With RPBE//rev-vdW-DF2, we obtain for the Langmuir–Hinshelwood step RuCl4* + SiH3* → RuCl3* + SiH3Cl* on Ru(0001) (remark: only an estimate, as no saddle converged; a reactant or product has no intact minimum; further bonds break past the saddle) a reaction barrier referenced to the separately adsorbed reactants of 1.09 eV.